DFT results

formula  space group  system  functional  remark  result
rhombohedral vanadium cobalt nickel silicide V2CoNiSi2  #166  -  PET-OMat-S (machine-learned potential)  doubtful: it relaxed to a cell whose proportions differ from the given one's by over 8%  shear modulus (Hill average) 52.52 GPa; Young's modulus (Hill average) 142.3 GPa; elastic constant C11 217.3 GPa; elastic constant C12 142.4 GPa; elastic constant C13 130.2 GPa; elastic constant C33 229.1 GPa
orthorhombic Cu-Pt-Ag compound Cu3Pt2Ag4  #42  -  EAM (force field)  -  volume 14.7 Å³ per atom
La2Ir4CuP3  P-4m2  As substituting for P (5-fold site), 1 in 9  DFT (r2SCAN)  -  density of states within about 0.4 eV of the Fermi level 0.380 states/eV per atom
monoclinic Y-Ir-Ni compound Y2IrNi  #11  (010) surface plane, 6.1 Å film  vdW-DF  -  theoretical band gap 0.00 eV
monoclinic SnSi3Se8  #5  -  DFT (r2SCAN)  doubtful  hole mass (harmonic mean over directions) 0.661 m_e
Ti3C2N  Immm  -  DFT (r2SCAN)  -  volume 9.9 Å³ per atom
orthorhombic gold indium antimonide Au3In4Sb2  #71  (010) surface plane, 4.7 Å film  DFT (r2SCAN)  -  work function 4.50 eV
monoclinic GeNO2  #6  neutral nitrogen vacancy (site 1 of 2), 32-atom cell  M06-SX  -  theoretical widest gap near the Fermi level 5.896 eV; theoretical gap between filled and empty levels 5.896 eV; net spin moment of the cell 3 μB
cubic radium scandium platinum oxide Ra2ScPtO6  #225  sulfur replacing oxygen, 1 in 24  DFT (r2SCAN)  -  substitution energy 3.19 eV
tetragonal copper phosphide Cu8P  #139  (100) surface plane, 15.1 Å film  TM  doubtful: it includes the strain energy of another functional's geometry  surface energy 2.05 J/m²
trigonal rubidium hexafluorohafnate  #164  (11-20) surface plane, 12.2 Å film  DFT (r2SCAN)  -  surface energy 0.33 J/m²
tetragonal Mg-Pt-In compound MgPt2In  #139  neutral magnesium vacancy, 32-atom cell, from the pure elements  r²SCAN+SOC  doubtful  formation energy 1.72 eV
monoclinic Si6C5Ge  #6  neutral carbon vacancy (site 3 of 5), 24-atom cell  DFT (PBEsol)  -  density of states within about 0.4 eV of the Fermi level 0.134 states/eV per atom
monoclinic SbNSe  #14  -  HSE06+D3(BJ)  doubtful: it includes the strain energy of another functional's geometry  formation energy -0.01 eV per atom
tetragonal scandium zirconium silicide ScZrSi  #129  neutral oxygen interstitial, 24-atom cell  vdW-DF-C09  -  density of states within about 0.4 eV of the Fermi level 0.719 states/eV per atom
orthorhombic Fe-In-Ga-Al compound Fe8InGaAl6  #69  -  PET-OMat-S (machine-learned potential)  -  bulk modulus 152 GPa
orthorhombic barium vanadium nitride BaVN3  #63  (100) surface plane, 8.5 Å film  DFT (PBEsol)  -  mean distance to the nearest neighbour 1.781 Å; distance between the film's outermost nuclei 6.642 Å; shortest distance between two atoms 1.246 Å
Ti-Nb compound TiNb  -  slab cut parallel to the (110) plane, about 10 Å thick  rev-vdW-DF2  -  work function 4.85 eV
trigonal hafnium niobium telluride HfNbTe4  #164  neutral niobium vacancy, 24-atom cell, from the pure elements  DFT (LDA)  doubtful: it includes the strain energy of another functional's geometry  formation energy 2.34 eV
orthorhombic Cd2Zn2S3Se  #42  neutral interstitial sulfur, 32-atom cell, from the pure elements  hybrid DFT (HSE06)  -  formation energy 1.58 eV
monoclinic Zr2Mo2SiGe  #11  -  r²SCAN+SOC  doubtful: it includes the strain energy of another functional's geometry  formation energy -0.71 eV per atom
Ca2Pd3AuSi4  P-4m2  neutral Ca vacancy, 40-atom cell  DFT (r2SCAN)  -  mean outward shift of the defect site's first shell of neighbours -0.017 Å; largest shift of a host atom 0.034 Å
trigonal Ta2Nb2CN  #156  (11-20) surface plane, 9.3 Å film  BEEF-vdW  doubtful: it includes the strain energy of another functional's geometry  surface energy 3.09 J/m²
orthorhombic Ba-Pd-Al compound BaPd2Al  #59  (100) surface plane, 8.6 Å film  SevenNet-l3i5 (machine-learned potential)  -  surface energy 0.64 J/m²
tetragonal Ni-Cu-Al compound Ni3CuAl2  #123  -  WC  -  density of states within about 0.4 eV of the Fermi level 0.485 states/eV per atom
tetragonal magnesium platinum phosphide Mg2Pt5P2  #123  -  LAK  -  formation energy -0.69 eV per atom
SnGeTe2  Pmc21  sheet, 1 layer  hybrid DFT (HSE06)  -  theoretical smallest direct gap 1.245 eV
orthorhombic manganese gallium germanide Mn8GaGe3  #38  -  hybrid DFT (HSE06)  doubtful: it includes the strain energy of another functional's geometry  energy of mixing from Mn2Ge and Mn2Ga in the I4/mmm structure -15.44 meV/atom
monoclinic Ta-Nb compound Ta2Nb5  #12  -  r²SCAN+SOC  -  density of states within about 0.4 eV of the Fermi level 1.290 states/eV per atom
cubic potassium vanadium bromide K2VBr6  #225  (111) surface plane, 11.7 Å film  r²SCAN+D3(BJ)-ATM  doubtful: the run may have ended in a false, metastable or unconverged electronic or spin state  density of states within about 0.2 eV of the Fermi level 0.528 states/eV per atom; spin polarisation near the Fermi level 99.80 %
ZrIrAs  P-62m  (10-10) surface, 11.4 Å film  DFT (PBEsol)  -  density of states within about 0.2 eV of the Fermi level 0.460 states/eV per atom
Na2PdCl6  -  sheet  DFT (r2SCAN)  -  lattice constant a 6.710 Å; height between the outermost atoms 2.705 Å